Computed values

crystal	method	remark	thermochemical threshold energy at 0 K [eV]
gas-phase dissociative ionization e⁻ + BMe2Et → BMe2⁺ + C2H5 + 2 e⁻	ωB97M-V//ωB97X-D3(BJ)	not checked against measurements	10.18
gas-phase dissociative ionization e⁻ + Si(GeH3)(OMe)3 → Si(GeH3)(OMe)2 + OCH3⁺ (rearranged) + 2 e⁻	ωB97M-V//ωB97X-D3(BJ)	not checked against measurements	12.23
gas-phase dissociative ionization e⁻ + Si(NH2)(NMe2)3 → Si(NMe2)3⁺ + NH2 + 2 e⁻	ωB97M-V//ωB97X-D3(BJ)	not checked against measurements	9.61
SiH3⁺ + SbH2 + 2e⁻ fragmentation channel of gas-phase SbH2(SiH3) under electron impact	CCSD(T)//ωB97X-D3(BJ)	not checked against measurements	10.50
the gas-phase dissociative ionization e⁻ + TiMeCl2 → TiCl2 + CH3⁺ + 2 e⁻	PBE0-D3(BJ)//ωB97X-D3(BJ)	not checked against measurements	12.46
gas-phase electron-impact dissociative ionization e + SiH2BrI → SiH2Br⁺ + I + 2e	CCSD(T)//ωB97X-D3(BJ)	not checked against measurements	10.84
gas-phase ion-pair formation e⁻ + ZrCp → Zr⁺ + Cp⁻ + e⁻	ωB97M-V//ωB97X-D3(BJ)	not checked against measurements; a ground state's spin is unsure; an atom's spin-orbit lowering may be too small	8.76
dissociative ionization of gaseous TaO(NH2)3 to TaO(NH2)2⁺ + NH2 + 2e⁻ by electron impact	PBE0-D3(BJ)//ωB97X-D3(BJ)	not checked against measurements	11.42
gas-phase electron-impact dissociative ionization e + TiOBr2 → TiBr2⁺ + O + 2e	ωB97M-V//ωB97X-D3(BJ)	not checked against measurements; unsure, as CCSD(T) disagrees	14.33
gas-phase electron-impact dissociative ionization e + WOBr4 → WOBr3⁺ + Br + 2e	r²SCAN-D4//ωB97X-D3(BJ)	not checked against measurements	9.93
gas-phase reaction e + CH3I → CH3 + I⁺ + 2e	ωB97M-V//ωB97X-D3(BJ)	-	12.64
dissociative electron capture by gaseous GeS2 to give GeS⁻ and atomic sulfur	PBE0-D3(BJ)//ωB97X-D3(BJ)	not checked against measurements	2.08